{"compound": "Al3Cu2", "space_group": "P-3m1", "system": "Ta incorporated on the Cu sublattice (Ta_Cu), 1 in 18", "method": "r²SCAN", "cell parameter a [angstrom]": 4.144, "unit-cell parameter c [angstrom]": 5.023, "⟨d_NN⟩ (dopant site, 11-fold coordination) [angstrom]": 2.658, "per-atom volume change ΔV/V_0 [%]": 2.723}
{"compound": "ordered MoSe0.5Te1.5", "space_group": "Cm", "system": "isolated sheet, 1 layer", "method": "rSCAN", "remark": "doubtful", "E_vac − E_VBM [eV]": 5.34}
{"compound": "Cd3STe2", "space_group": "Imm2", "system": "neutral S vacancy, 30-atom cell", "method": "r²SCAN", "average outward relaxation of the first-neighbor shell around the defect [angstrom]": -0.187, "displacement d_max of the most displaced host atom [angstrom]": 0.868}
{"compound": "Al2InNi3", "space_group": "P4/mmm", "system": "(110) slab, 6.2 Å film", "method": "r²SCAN", "calculated band gap E_g [eV]": 0.00}
{"compound": "magnesium methanide", "space_group": "Fm-3m", "system": "Se incorporated on the C sublattice (Se_C), 1 in 16", "method": "r²SCAN", "cell parameter a [angstrom]": 5.483, "⟨d_NN⟩ (dopant site, 8-fold coordination) [angstrom]": 2.629, "per-atom volume change ΔV/V_0 [%]": 3.392}
{"compound": "Cr2La3N6", "space_group": "I4/mmm", "system": "(101) slab, 3.7 Å film", "method": "GGA-PBEsol", "surface energy per unit area [J/m^2]": 1.19}
{"compound": "Pd2Ru6Cr", "space_group": "Immm", "method": "MS-B86bl", "electronic density of states near the Fermi level (within about 0.4 eV) [states/eV per atom]": 0.996}
{"compound": "ZrAg3NaSe4", "space_group": "P-43m", "method": "GGA-PBEsol", "formation energy from the elements [eV per atom]": -0.68}
{"compound": "TiTaZnC", "system": "(11-20) film, about 9 Å thick (on the ordered crystal's own axes), with Hf for the outermost Ti", "method": "r²SCAN", "calculated band gap E_g [eV]": 0.00}
{"compound": "NiPt5Ge3", "space_group": "Amm2", "system": "(010) slab, 11.5 Å film", "method": "HISS", "work function Φ [eV]": 5.12}
{"compound": "TaSr2N3", "space_group": "C2/c", "method": "GGA-PBEsol", "formation energy from the elements [eV per atom]": -1.25}
{"compound": "GaPd2Pt3", "space_group": "C2/m", "method": "PET-MAD-S 1.6 (machine-learned potential)", "shear modulus (VRH average) [GPa]": 53.03, "Hill-averaged Young's modulus [GPa]": 145.5, "Poisson's ratio from the Hill-averaged bulk and shear moduli": 0.371, "polycrystalline longitudinal sound velocity [km s⁻¹]": 4.022, "v_t (polycrystal) [km s⁻¹]": 1.819, "θ_D from elastic constants [K]": 247.7}
{"compound": "ordered Ba0.5Sr0.5RuO3", "space_group": "P63/mmc", "method": "SevenNet-l3i5 (machine-learned potential)", "formation energy from the elements [eV per atom]": -1.76}
{"compound": "Al5CoNb", "space_group": "P4/mmm", "system": "Ir incorporated on the Co sublattice (Ir_Co), 1 in 4", "method": "r2SCAN+rVV10", "energy of substitution [eV]": -1.07}
{"compound": "AgYS2", "system": "(001)-oriented slab, about 12 Å thick (on the ordered crystal's own axes), with Te for the outermost S", "method": "GGA-PBEsol", "E_vac − E_VBM [eV]": 5.55}
{"compound": "SnGaZnSb3", "space_group": "Imm2", "system": "neutral Sn antisite on the Ga site (Sn_Ga), 30-atom cell, from the pure elements", "method": "GGA-PBEsol", "remark": "doubtful", "formation energy E_f [eV]": 0.57}
{"compound": "In2ScRbCl6", "space_group": "R3", "system": "neutral Sc antisite on the In site (Sc_In) (site 2 of 2), 40-atom cell", "method": "TASK", "net magnetic moment of the simulation cell (spin only) [μ_B]": 2, "largest on-site spin moment [μ_B]": 0.624}
{"compound": "InB4Sb5", "space_group": "Cm", "system": "Al incorporated on the B sublattice (Al_B) (site 2 of 2), 1 in 12", "method": "r²SCAN", "cell parameter a [angstrom]": 6.837, "b [angstrom]": 19.73, "unit-cell parameter c [angstrom]": 3.897, "⟨d_NN⟩ (dopant site, 4-fold coordination) [angstrom]": 2.587, "per-atom volume change ΔV/V_0 [%]": 3.737}
{"compound": "Fe2CrV", "space_group": "F-43m", "system": "(110) slab, 6.0 Å film", "method": "AM05", "remark": "doubtful", "work function Φ [eV]": 4.59}
{"compound": "EuIn4", "system": "(110) film, about 9 Å thick, with Mg for the outermost In", "method": "r²SCAN", "DOS spin polarization near E_F [%]": 22.34, "largest on-site spin moment [μ_B]": 6.990}
{"compound": "CrTa3Se8", "space_group": "P-6m2", "system": "Sb incorporated on the Ta sublattice (Sb_Ta) (site 2 of 2), 1 in 9", "method": "optB88-vdW", "remark": "not the ground state", "electronic density of states near the Fermi level (within about 0.4 eV) [states/eV per atom]": 0.609, "DOS spin polarization near E_F [%]": 15.94, "largest on-site spin moment [μ_B]": 2.496}
{"compound": "hexagonal tungstic oxide", "space_group": "P6/mmm", "system": "Hf incorporated on the W sublattice (Hf_W), 16.7% Hf", "method": "WC", "remark": "doubtful: the moment doesn't fit the electron count, so bands are partly filled on this k-mesh", "net magnetic moment of the simulation cell (spin only) [μ_B]": 0.877, "largest on-site spin moment [μ_B]": 0.057}
{"compound": "HfAs", "space_group": "Cmcm", "system": "(001) surface, 10.9 Å film", "method": "PET-MAD-S 1.6 (machine-learned potential)", "surface energy per unit area [J/m^2]": 2.02}
{"compound": "Rh7Mo", "space_group": "Fm-3m", "system": "neutral Mo antisite on the Rh site (Mo_Rh) (next to 2 Mo and 10 Rh), 32-atom cell", "method": "HSE12", "electronic density of states near the Fermi level (within about 0.4 eV) [states/eV per atom]": 0.635}
{"compound": "W5As4", "space_group": "I4/m", "system": "(110) surface, 6.8 Å film", "method": "HISS", "work function Φ [eV]": 4.17}
{"compound": "Sn2Mg5", "space_group": "Ibam", "method": "BLYP", "remark": "doubtful: it includes the strain energy of another functional's geometry", "formation energy from the elements [eV per atom]": -0.08}
{"compound": "Al4RhYGe2", "space_group": "R-3m", "system": "(11-20) slab, 6.1 Å film", "method": "r²SCAN", "electronic density of states near the Fermi level (within about 0.2 eV) [states/eV per atom]": 0.394}
{"compound": "Sn4CuNiCa2", "space_group": "Amm2", "method": "r2SCAN+rVV10", "electronic density of states near the Fermi level (within about 0.2 eV) [states/eV per atom]": 0.349}
{"compound": "BaSiSe3", "space_group": "C2/m", "method": "LDA", "calculated lowest direct bandgap [eV]": 2.302}
{"compound": "GaB3N2P2", "space_group": "Cm", "system": "neutral Ga antisite on the P site (Ga_P) (next to 3 B), 32-atom cell", "method": "rVV10", "electronic density of states near the Fermi level (within about 0.4 eV) [states/eV per atom]": 0.070}
{"compound": "copper bismuthate", "space_group": "P4/ncc", "method": "r²SCAN", "remark": "not the ground state", "formation energy from the elements [eV per atom]": -1.16}
{"compound": "LuRbPo2", "space_group": "R-3m", "method": "r²SCAN", "compression modulus [GPa]": 27}